First-principles data

rhombohedral KGd(CO3)2 [R-3] was studied in r²SCAN (remark: the magnetic order is undecided), where its maximum on-site magnetic moment equals 6.86 μ_B, its magnetisation μ_0M equals 0.57 T and its ferromagnetic stabilization energy relative to the lowest competing magnetic order equals 0.0 meV per magnetic atom.
Within r²SCAN, triclinic NaCu3Ti4O12 [P-1] (remark: the magnetic order is undecided) is found to have a maximum on-site magnetic moment of 0.84 μ_B, a magnetisation μ_0M of 0.22 T, an absolute value of the spin polarization at E_F of 100 % and a ferromagnetic stabilization energy relative to the lowest competing magnetic order of 2 meV per magnetic atom.
Within r²SCAN, tetragonal Ac8Rh3Pd21 [P4/mmm] (remark: the magnetic order is undecided) is found to have a maximum on-site magnetic moment of 0.50 μ_B, a magnetisation μ_0M of 0.03 T, an absolute value of the spin polarization at E_F of 40 % and a ferromagnetic stabilization energy relative to the lowest competing magnetic order of 0.0 meV per magnetic atom.
Within r²SCAN, MnFe2Hg [P4/nmm] is found to have a maximum on-site magnetic moment of 3.77 μ_B, a magnetisation μ_0M of 1.80 T, an absolute value of the spin polarization at E_F of 46 % and a ferromagnetic stabilization energy relative to the lowest competing magnetic order of 10 meV per magnetic atom.